{"compound": "Al(N(CH₃)₂)Br(ads) → Al(N(CH₃)₂)(ads) + Br(ads) on γ-TiAl(110) (Al termination)", "method": "rev-vdW-DF2", "remark": "this method missed its lab check; the top lies below the separated reactants or products", "activation energy from the adsorbed reactant [eV]": 0.74}
{"compound": "reaction Nb(N(CH3)2)5* → Nb(CH3NCH2)(N(CH3)2)4* + H* on Si-terminated NbSi2(10-12)", "method": "optB88-vdW//rev-vdW-DF2", "remark": "the same calculation in rev-vdW-DF2 missed its lab check", "activation energy from the adsorbed reactant [eV]": 0.35, "transition-state level on the energy profile, with the gas-phase reactant as zero [eV]": -0.83}
{"compound": "the reaction cyclo[CCHCHCH(O)CHCH]* → cyclo[CCCHCH(O)CHCH]* + H* on Mo(110)", "method": "optB88-vdW//rev-vdW-DF2", "remark": "the same calculation in rev-vdW-DF2 missed its lab check", "activation energy from the adsorbed reactant [eV]": 0.42}
{"compound": "reaction Ru(chd)(CO)3* → Ru(CO)3* + chd* on Ru(0001) precovered with 1.3 chd per nm²", "system": "1.59 nm² cell, chd: 1,3-cyclohexadiene", "method": "r²SCAN+rVV10//rev-vdW-DF2", "remark": "the same calculation in rev-vdW-DF2 missed its lab check on clean surfaces' barriers; the search may have missed a lower arrangement of the layer", "activation energy from the adsorbed reactant [eV]": 1.33, "transition-state level on the energy profile, with the gas-phase reactant as zero [eV]": -3.02}